{"compound": "strontium lead telluride Sr3PbTe4", "space_group": "P4/mmm", "system": "(110) surface, 6.6-Å-thick slab", "method": "HSE06 hybrid DFT", "surface energy [J/m2]": 0.24}
{"compound": "LaSO(110) surface", "space_group": "Cmce", "system": "8.0-Å-thick slab", "method": "MACE-MPA-0 (machine-learned potential)", "surface energy [J/m2]": 0.87}
{"compound": "rubidium palladium hydride Rb2PdH4", "space_group": "P42/mnm", "system": "(100) surface, 11.6-Å-thick slab", "method": "AM05", "remark": "doubtful: it includes the strain energy of another functional's geometry", "surface energy [J/m2]": 0.18}
{"compound": "B2 CaPd(110) surface", "system": "7.4-Å-thick slab", "method": "r2SCAN+D3(BJ)-ATM", "surface energy [J/m2]": 0.97}
{"compound": "titanium nitride Ti4N5", "space_group": "I4/m", "system": "(100) surface, 6.6-Å-thick slab", "method": "HSE06 hybrid DFT", "remark": "doubtful: it includes the strain energy of another functional's geometry", "surface energy [J/m2]": 1.56}
{"compound": "Co-Ni-Cu compound Co3Ni3Cu", "space_group": "P63/m", "system": "(10-10) surface, 11.3-Å-thick slab", "method": "EAM (force field)", "surface energy [J/m2]": 2.13}
{"compound": "Ba-Pd-Cu-Ga compound BaPdCuGa2", "space_group": "P4/nmm", "system": "(110) surface, 10.9-Å-thick slab", "method": "r2SCAN+SOC", "surface energy [J/m2]": 0.86}
{"compound": "Mn-Fe-Ni compound MnFeNi2", "space_group": "R3m", "system": "(11-20) surface, 6.1-Å-thick slab", "method": "MEAM (force field)", "surface energy [J/m2]": 1.95}
{"compound": "strontium zinc oxide Sr2Zn3O5", "space_group": "Immm", "system": "(010) surface, 4.2-Å-thick slab", "method": "r2SCAN+D3(BJ)", "surface energy [J/m2]": 0.99}
{"compound": "barium magnesium silicide BaMg2Si2", "space_group": "I4/mmm", "system": "(100) surface, 9.2-Å-thick slab", "method": "r2SCAN+SOC", "surface energy [J/m2]": 0.94}
{"compound": "Pb4Se3Te", "space_group": "Imm2", "system": "(100) surface, 6.2 Å film", "method": "HSE06 hybrid DFT", "remark": "doubtful: it includes the strain energy of another functional's geometry", "surface energy [J/m2]": 0.10}
{"compound": "calcium platinum arsenide CaPtAs", "space_group": "Pmc21", "system": "(110) surface, 3.9-Å-thick slab", "method": "r2SCAN+rVV10+SOC", "remark": "doubtful: it includes the strain energy of another functional's geometry", "surface energy [J/m2]": 0.98}
{"compound": "scandium tungsten antimonide Sc6WSb2", "space_group": "P-62m", "system": "(10-10) surface, 6.5-Å-thick slab", "method": "GGA-PBEsol", "surface energy [J/m2]": 1.11}
{"compound": "Sc-Zr-Al compound Sc2ZrAl5", "space_group": "I4/mmm", "system": "(100) surface, 10.2-Å-thick slab", "method": "r2SCAN+D3(BJ)-ATM+SOC", "remark": "doubtful: it includes the strain energy of another functional's geometry", "surface energy [J/m2]": 1.59}
{"compound": "Ca-Au-Ga compound Ca2AuGa", "space_group": "P4/mmm", "system": "(110) surface, 5.0-Å-thick slab", "method": "GGA-PBEsol", "surface energy [J/m2]": 0.69}
{"compound": "In2SbSe(110) surface", "space_group": "P4/mmm", "system": "5.9-Å-thick slab", "method": "HSE06 hybrid DFT", "remark": "doubtful: it includes the strain energy of another functional's geometry", "surface energy [J/m2]": 0.19}